DFT results

At the r²SCAN level, the neutral v_O defect in cubic ZrV₂O₇ (Pa3̄, #205) shows a change of the net moment by a vacancy of 2 μB. According to r²SCAN, PaSc₃ (P6̄m2, #187) has a density of 6.22 g/cm³, an energy above competing phases of 40 meV/atom, a cohesive energy of 4.57 eV/atom and a states at Fermi level of 1.44 per eV per atom.